Task: estimate the PBEsol result for the band of the C-C stretch of CH bonded to two C and Hf (the higher in wavenumber of 2 such; 2 modes per cell) at the reacting site after the step O-H* + O-Hf(C5H5)(NMe2)2* → (O)2Hf(C5H5)(NMe2)* + HNMe2 (earlier: HfCp(NMe2)3 binds at O-H and loses NMe2 as HNMe2) on amorphous SiO₂ with 4.1 OH/nm² (1.5 nm² per periodic cell) (remark: not checked against measurements; one small patch, and a learned potential made the glass; the product may have lower forms; rough, from few k-points).
Answer: IR intensity per cell summed over both in-plane directions 0.6 km/mol

Task: estimate the harmonic transition-state theory on rev-vdW-DF2 result for the reaction Si2Cl6* → 2 SiCl3* on Ni-terminated δ-Ni2Si(100) (axes b < a < c) (remark: this method missed its lab check on barriers; only an estimate, as no saddle converged).
Answer: base-10 logarithm of the forward reaction rate constant in s⁻¹ at 200 °C 9.7, base-10 logarithm of the forward reaction rate constant in s⁻¹ at 300 °C 10.3, base-10 logarithm of the forward reaction rate constant in s⁻¹ at 400 °C 10.7, log₁₀(k_−1/s⁻¹), reverse step, per site with θ = 1 for each reacting adsorbate, T = 300 °C -8.2 and log10 of the reaction probability per incident gas molecule at 300 °C 0.0

Task: estimate the HSE06 on r²SCAN geometries result for an In atom (bonded to 5 O; 2.76 Å from the defect) at interstitial H (charge +1; as a hydroxyl; nearest metals Ga at 2.5 Å, In at 2.6 Å, In at 2.8 Å, Zn at 2.8 Å and Ga at 2.8 Å) in InGaZnO₄ (amorphous) (remark: such values missed their lab check, which had only other elements; a learned potential made the glass).
Answer: ¹¹⁵In nuclear quadrupole coupling constant (C_Q) -415 MHz

Task: estimate the HISS result for a gold-for-hafnium substitution (AuHf) in monoclinic HfO₂ (M_tot = 1 μ_B at q = +2, M_tot = 0 μ_B at q = +1) (remark: the host also self-traps holes; such values missed their lab check).
Answer: vertical hole photoionization energy of the defect in charge state +2 2.09 eV

Task: estimate the PBE0-D3(BJ)/SMD//B3LYP-D4 with no outer waters result for the aqueous conversion of [FeCl3(H2O)2]⁻ (trigonal bipyramidal, quintet) to [FeCl3(H2O)3]⁻ (octahedral, quintet) (balanced with H2O(l)) (remark: not checked against measurements).
Answer: ΔG° at 25 °C 24.2 kJ mol⁻¹

Q: What does r²SCAN with HSE06 band edges give for ruthenium at an interstitial site (Ruᵢ) in ScAl₇N₈ [Cm] (ordered alloy, elemental reference states for all atomic chemical potentials) (remark: a lower state may be missing; an unsure finite-size correction; not checked against measurements)?
A: The formation energy with the Fermi level at midgap is 6.21 eV and the defect charge state q (E_F at midgap) is 2 e.

Task: estimate the B2GP-PLYP-D3(BJ)//ωB97X-D3(BJ) result for the polar dissociation of an isolated SnCl(OH) molecule to SnCl⁺ and OH⁻ by electron impact (remark: not checked against measurements).
Answer: thermochemical threshold at 0 K 9.39 eV

Task: estimate the ωB97M-V/SMD//B3LYP-D4 result for HF₂⁻-mediated Ge–Si bond scission in the SiGe model cluster Ge(SiH₃)(OH)₂-SiH₃ in water (plus 2 explicit H2O, etchant conc. 1 M, proceeding associatively on a path other than the lowest found) (remark: this method missed its lab check; ωB97M-V's barriers for Ge and SiGe are far above those from measured etch rates).
Answer: effective activation Gibbs energy at 25 °C (maximum rise above the lowest preceding minimum, reactants included) 132.2 kJ mol⁻¹

Q: What does LAK on r²SCAN geometries give for an O atom (bonded to 3 In; to 3 In and 1 Ga without the defect; 2.68 Å from the defect) at an O vacancy (charge +2; the missing O was bonded to 4 In; nearest metals In at 2.4 Å, In at 2.5 Å, In at 2.6 Å, In at 3.1 Å and In at 3.2 Å) in amorphous ternary oxide containing indium and gallium in a mole ratio of 3 to 1 (remark: such values missed their lab check; a learned potential made the glass; includes a lasting rearrangement of the glass)?
A: The ¹⁷O NMR quadrupolar coupling parameter C_Q is 3.03 MHz.

Q: What does PBEsol + Boltzmann transport with a constant mean free path give for Sc5Si3 [P63/mcm] (r2SCAN structure) (remark: the same calculation in r2SCAN missed its lab check)?
A: The ordinary R_H at 295 K (H ∥ a, low-field limit, negative if electron-like) is -4.05 ×10⁻¹⁰ m³/C, the low-field ordinary Hall coefficient R_H at 295 K for B ∥ c is -9.38 ×10⁻¹⁰ m³/C and the direction-averaged ordinary low-field Hall coefficient R_H at 295 K (negative for electrons) is -5.83 ×10⁻¹⁰ m³/C.

Q: What does HSE06 give for the carbon–vacancy pair (CGe–VGe) in Ge-I (M_tot = 1 μ_B at q = -1, M_tot = 2 μ_B at q = -2) (remark: the spin is unsure; depends on the cell's size; such barriers missed their lab check, and real ones can be far lower)?
A: The height of the crossing point above the initial-state minimum in the configuration coordinate diagram, electron capture at q = -1 is 0.14 eV and the Marcus activation energy for electron capture by the defect in charge state -1 is 0.23 eV.

Q: What does r2SCAN give for an O atom (bonded to 1 In and 3 Zn; 3.72 Å from the defect) at interstitial H (charge +1; as a hydroxyl; nearest metals Zn at 2.3 Å, In at 2.6 Å, In at 2.6 Å, Zn at 2.6 Å and In at 2.9 Å) in amorphous In-Zn oxide (In:Zn = 2:1) (remark: such values missed their lab check; a learned potential made the glass)?
A: The ¹⁷O NMR quadrupolar coupling parameter C_Q is 1.94 MHz and the asymmetry parameter of the nuclear quadrupole interaction is 0.24.

Task: estimate the ωB97X-D3(BJ) result for gaseous La(OH) (name: hydroxolanthanum).
Answer: zero-point energy 0.330 eV

Task: estimate the r2SCAN result for F at a vacancy trap on the Al sublattice of Ni₃Al [Pm-3m] (F with 1 Al and 2 Ni neighbors, one Ni leaving its site to form the antisite Ni_Al) (remark: run without spin, though r2SCAN would give the crystal moments).
Answer: F LVM energy (lowest of 3 modes, fixed host) 14 meV, F vibrational energy ħω (middle of three modes, frozen host lattice) 25 meV and highest vibrational mode energy ħω of F (host atoms fixed) 41 meV

Q: What does PBEsol give for 2-atom Sn cluster on the Ru(0001) surface (minimum-energy configuration found, non-reacted with the surface) (remark: the same calculation in r2SCAN+rVV10 missed its lab check)?
A: The island binding energy per atom with respect to well-separated adatoms (> 0 if bound) is 0.09 eV and the detachment energy of one atom to an isolated adatom is 0.18 eV.

Task: estimate the r2SCAN result for an O atom (bonded to 3 Ga; 2.61 Å from the defect) at interstitial H (charge -1; as H on metal; nearest metals Ga at 1.6 Å, Ga at 2.5 Å, In at 2.7 Å, Ga at 2.9 Å and Ga at 3.4 Å) in a-In–Ga–Zn–O with cation ratio In:Ga:Zn = 1:4:1 (remark: such values missed their lab check; a learned potential made the glass; usually not the lowest form at this charge).
Answer: ¹⁷O NMR quadrupolar coupling parameter C_Q -3.86 MHz and asymmetry parameter of the nuclear quadrupole interaction 0.83

Q: What does r²SCAN+rVV10 give for 4L-MoSe₂ in the AbA-BcB-AbA-BcB configuration (stacking order: bottom → top, anions: uppercase, doping: symmetric dual gate, carrier temperature: 300 K, geometry: fixed) (remark: not checked against measurements)?
A: The carrier fraction in layer 1 (counted from the bottom) at 0.3×10¹³ cm⁻² electron doping is 0.17, the carrier fraction in layer 2 (counted from the bottom) at 0.3×10¹³ cm⁻² electron doping is 0.30, the carrier fraction in layer 3 (counted from the bottom) at 0.3×10¹³ cm⁻² electron doping is 0.39, the carrier fraction in layer 4 (counted from the bottom) at 0.3×10¹³ cm⁻² electron doping is 0.14, the carrier fraction in layer 1 (counted from the bottom) at 1×10¹³ cm⁻² electron doping is 0.21 and the carrier fraction in layer 2 (counted from the bottom) at 1×10¹³ cm⁻² electron doping is 0.28.

Q: What does LC-ωPBE-D3(BJ)/SMD//B3LYP-D4 give for Si-Si bond breaking by a pair of HF molecules in water for silicon modeled as a Si(SiH₃)F₂-SiH₃ cluster (associative reaction path, 1 M etchant as a preformed complex, 3 added explicit waters) (remark: this method missed its lab check)?
A: The reactant-complex free energy at 25 °C, referenced to the free reactants is 26.3 kJ mol⁻¹, the ΔG‡(TS1) vs. separated reactants (Si–F formation, 25 °C) is 29.1 kJ mol⁻¹, the ΔG(separated reactants → intermediate adduct) at 25 °C is 26.6 kJ mol⁻¹, the TS2 free energy relative to the sum of the isolated reactants (Si-Si breaking, transfer of 3 H, T = 25 °C) is 107.8 kJ mol⁻¹ and the Gibbs free energy of the product complex relative to the separated reactants at 25 °C is -103.4 kJ mol⁻¹.

Task: estimate the r2SCAN result for interstitial H next to interstitial O in α-Al2O3 [R-3c] (charge +1, C1 symmetry).
Answer: minimum H-O bond distance at the defect in the 80-site cell with one k-point 1.054 Å, H···O distance from the defect's H to the nearest acceptor it faces (80-site supercell, single k-point) 1.339 Å, bond length r(O–H) (2nd shortest at the defect centre, 80-site simulation cell, one k-point) 1.339 Å and net spin magnetic moment 0 Bohr magnetons

Q: What does r²SCAN+rVV10 give for a free-standing (011) film of 8 cation layers cut from polar orthorhombic (Pca21) ZrO2 (polar axis c, at -1.5% biaxial strain, with 1 × (OH⁻ added on the positive face and H⁺ added on the negative face) per 37 Å² cell) (remark: not checked against measurements)?
A: The layer-resolved ECoN, cation layer 1 from the positive (P+) polar surface is 5.6, the layer-resolved ECoN, cation layer 2 from the positive (P+) polar surface is 6.5, the layer-resolved ECoN, cation layer 3 from the positive (P+) polar surface is 6.8, the layer-resolved ECoN, cation layer 4 from the positive (P+) polar surface is 6.7, the layer-resolved ECoN, cation layer 5 from the positive (P+) polar surface is 6.7 and the layer-resolved ECoN, cation layer 6 from the positive (P+) polar surface is 6.7.

Task: estimate the ωB97M-V/SMD//B3LYP-D4 result for the aqueous cleavage of the Hf-O bond of Hf(OH)3-OTi(OH)3 (a cluster model of doped or mixed HfO2) by acid hydrolysis with H3O⁺ (hydrolysis in 1 M etchant with 3 extra explicit solvent waters) (remark: this method missed its lab check; the change with temperature is unreliable; the metal has fewer neighbors than in many solids, so may react far more easily than its film; the metal may hold too few waters; ωB97M-V's barriers on metals are below measured ones; forms with a further bridge, which can be much lower, were left out).
Answer: effective activation Gibbs energy at 80 °C (maximum rise above the lowest preceding minimum, reactants included) 77.2 kJ mol⁻¹, log10 k (Eyring, per bond, k in s⁻¹, 80 °C, 1 M etchant) 1.4, effective activation Gibbs energy at 160 °C (maximum rise above the lowest preceding minimum, reactants included) 79.8 kJ mol⁻¹ and log10 k (Eyring, per bond, k in s⁻¹, 160 °C, 1 M etchant) 3.3

Q: What does r²SCAN ΔSCF on r²SCAN+rVV10 geometries give for a surface O atom (bonded to 3 Mo, and to Si of the adsorbate; 0.3 Å above the adsorbate-free surface's top heavy atom) beside reacted SiHCl3 (split into Cl2HSi (on O) and Cl (on Mo)) on O(2×1)/Mo(110) with threefold-hollow adsorption at θ_O = 0.5 (θ = 0.89 nm⁻²) (remark: its lab check passed, but had no case like this; other products may be lower)?
A: The O 1s core-level binding energy (CLBE, Fermi-level reference, aligned to one measured peak) is 531.89 eV.

Q: What does LDA give for cation-codoped polar orthorhombic HfO₂ containing La (6.25% of cation sites) and Nb (6.25% of cation sites) ((001) film, +2% biaxial strain, Hf₂₈La₂Nb₂O₆₄ SQS cell, single domain, axis 1 = long axis, axis 3 ∥ P (fluorite reference)) (remark: not checked against measurements)?
A: The piezoelectric modulus d33,f of a laterally clamped film along the surface normal is -6.67 pm/V.

Q: What does scalar-relativistic LDA give for an isolated neutral Ag–Ba atom pair (energies in the center-of-mass system, collision at zero impact parameter, lowest state found) (remark: not checked against measurements)?
A: The turning-point distance for a collision energy of 1000 eV is 0.727 Å and the turning-point distance for a collision energy of 3000 eV is 0.526 Å.

Task: estimate the r2SCAN result for a Zn atom (bonded to 4 O at 1.88 to 2.07 Å) in a-In–Ga–Zn–O with cation ratio In:Ga:Zn = 2:1:1 (pristine structure from quench run 5) (remark: such values missed their lab check; a learned potential made the glass).
Answer: ⁶⁷Zn quadrupole coupling constant (C_Q) -25.1 MHz and asymmetry parameter of the nuclear quadrupole interaction 0.40

Task: estimate the ωB97M-V//ωB97X-D3(BJ) result for the gas-phase dissociation InMe3(NMe3)⁻ (in loosely held pieces) → InMe2(NMe3) + CH3⁻ (remark: not checked against measurements; the ion is at best metastable; a dipole-bound anion wouldn't show in this basis).
Answer: 0 K dissociation energy 2.36 eV

Task: estimate the LDA result for (Mg, Ti)-codoped w-AlN with Mg on 16.7% and Ti on 16.7% of cation sites ((0001) film, biaxial strain ε = -3%, one quasi-random cation arrangement in an Al₃₂Mg₈Ti₈N₄₈ cell) (remark: not checked against measurements).
Answer: open-circuit longitudinal sound velocity along the c axis 10.01 km/s

Task: estimate the rev-vdW-DF2 result for Sb in place of one Al atom 1.1 Å below the Al-terminated Al3Ti(110) surface.
Answer: vertical offset of Sb above the highest atoms of the clean substrate -0.85 Å, Sb offset from the lattice site 0.26 Å, shortest Sb–Ti distance 2.70 Å, shortest Sb–Al distance 2.86 Å, Bader effective charge of Sb -1.24 e and maximum displacement of the host atoms 0.19 Å

Task: estimate the LDA result for wurtzite Al0.75Sc0.25N with La on 8.33% of the cation sites ((0001) film at +2% biaxial strain, one quasi-random Al32Sc12La4N48 cell, single domain) (remark: not checked against measurements).
Answer: piezoelectric coefficient e33 3.13 C/m², piezoelectric coefficient e31 -0.70 C/m², piezoelectric coefficient e15 -0.34 C/m² and effective piezoelectric stress coefficient e31,f of a clamped film -2.84 C/m²

Task: estimate the r²SCAN + transition-state theory with a kT/h prefactor result for an O vacancy near the interface of amorphous Al2O3 on amorphous InGa3Zn2O8 (2.6 Å into the amorphous InGa3Zn2O8 from interface 1, total charge +2, reaction: H in the O vacancy + H on a nearby anion → the vacancy + H2) (remark: one path at one site in one model; may include a change elsewhere in the stack; not checked against measurements).
Answer: base-10 logarithm of the zero-point-corrected forward rate in s⁻¹ at 125 °C 6.4 and base-10 logarithm of the zero-point-corrected forward rate in s⁻¹ at 400 °C 9.3

Q: What does ωB97M(2)//ωB97M-V give for the gas-phase reaction SnI4 + NH3 → SnI3(NH2) + HI (remark: not checked against measurements; the saddle lies below the separated products; the barrier from the reactants' complex may be much higher)?
A: The ΔH‡ (298 K), one step, relative to separated reactants is 85.8 kJ mol⁻¹.

Q: What does optB88-vdW//rev-vdW-DF2 give for the reaction 3 Mo(CO)6(g) + 2 SiH2Cl2(g) → Mo3Si(s) + SiCl4(g) + 18 CO(g) + 2 H2(g) (remark: this method missed its lab check, putting depositions too far uphill)?
A: The reaction energy without zero-point or thermal corrections is 14.03 eV, the reaction free energy ΔG(T = 200 °C, p_i = 1 bar for each gas) is 2.41 eV, the reaction free energy ΔG(T = 300 °C, p_i = 1 bar for each gas) is 0.21 eV and the reaction free energy ΔG(T = 400 °C, p_i = 1 bar for each gas) is -1.96 eV.